Calculated properties

| crystal | system | theory | remark | initial-state Ge 2p binding-energy shift caused by the defect (one atom 0.0 Å from the defect's centre) [eV] | initial-state Si 2p binding-energy shift caused by the defect (mean over 2 atoms 2.4 Å from the defect's centre) [eV] | initial-state Ge 2p binding-energy shift caused by the defect (one atom 2.5 Å from the defect's centre) [eV] | initial-state O 1s binding-energy shift caused by the defect (mean over 2 atoms 3.2 Å from the defect's centre) [eV] | initial-state O 1s binding-energy shift caused by the defect (one atom 3.3 Å from the defect's centre) [eV] | initial-state O 1s binding-energy shift caused by the defect (one atom 3.5 Å from the defect's centre) [eV] |
|---|---|---|---|---|---|---|---|---|---|
| SiO2/relaxed Si0.5Ge0.5(001) | Ge dangling bond (backed by two Si and one Ge) (charge 0; spin moment 1 μB; 0.9 Å into the Si0.5Ge0.5 from the interface; nearest its centre are Ge at 0.0 Å, Si at 2.4 Å and Si at 2.4 Å) in a stack | PBEsol on HSE06 geometries | atoms' shifts narrowly missed their lab check; one small model of the interface; the alloy is an ordered stand-in | 0.01 | 0.00 | -0.01 | 0.00 | 0.01 | -0.01 |